Simulation summary

r2SCAN+rVV10 run on tetragonal BaO2 in I4/mmm finished: shear modulus = 42 GPa, Young's modulus = 107 GPa